We ran r2SCAN meta-GGA on K2PtH4 (space group P4_2/mnm) and found that its in-plane electron effective mass m*_ab is 0.74 m0 and its electron mass parallel to the c-axis is 0.85 m0.
We ran r²SCAN+rVV10 on K2NbI4Br2 (space group C2/m) and found that its electron effective mass along b is 1.2 m0 and its electron mass parallel to the a-axis is 1.8 m0.